formula & symmetry & system & theory & remark & result \\
\hline
LaCo$_2$Ga & R$\bar{3}$m & - & r2SCAN & - & volume 20 Å³/atom \\
CaReF$_6$ & R$\bar{3}$ & - & LDA & - & theoretical band gap 1.1 eV \\
Ir$_2$RhAl$_3$ & Cmmm & +1% biaxial strain in the (001) plane & HSE06 & without LO-TO splitting & highest zone-center phonon 364 cm-1 \\
Cd2Ge2P3As & C2 & - & r2SCAN & - & volume 23 Å³/atom \\
Na$_2$CdSiSeTe$_3$ & Cm & - & PBEsol & - & volume 30 Å³/atom \\
CaBiAsO$_6$ & P312 & -0.5% biaxial strain in the (11-20) plane & PBEsol & - & lowest optical phonon at the zone centre (negative if imaginary) 101.5 cm⁻¹; mean electronic relative permittivity 4.375; long-wavelength refractive index (mean over directions) 2.092 \\
LaCoH$_6$ & R$\bar{3}$m & -0.5% biaxial strain in the (0001) plane & LDA & - & lowest optical phonon at the zone centre (negative if imaginary) 109.6 cm⁻¹; mean electronic relative permittivity 8.770; long-wavelength refractive index (mean over directions) 2.962; birefringence (extraordinary less ordinary index) 0.045 \\
Zr$_3$TiN & Pm$\bar{3}$m & - & r2SCAN+D3(BJ) & - & volume 18 Å³/atom \\